Computed values

ordered Sr0.5Ca0.5Cu2S2 [P2/m, monoclinic] by r2SCAN+rVV10 → volume 17.6 Å³ per atom
PbS [Cmcm, orthorhombic] by DFT-PBE → magnetic moment 0.00 μB per atom
CsTl2TaS4 [I-42m, tetragonal] by DFT-r2SCAN → density 5.54 g/cm³, energy above competing phases 16 meV/atom, cohesive energy 4.12 eV/atom
Ti2CrH6 [P-3m1, trigonal] by DFT-PBE → magnetic moment 0.00 μB per atom
CrTiCl2F4 [C2/c, monoclinic] by r2SCAN+U → density 2.58 g/cm³, energy above competing phases 39 meV/atom
ordered Hf0.5Zr0.5Ni [Pmma, orthorhombic] by DFT-r2SCAN → magnetic moment 0.00 μB per atom
PdSn [Fm-3m] by DFT-r2SCAN → formation energy -0.22 eV per atom
RbCaF3 [Pm-3m, cubic] by DFT-HSE06 → computed least direct gap 8.90 eV; vs experiment: band gap = 10.8 eV (perovskite, impurity luminescence excitation spectrum)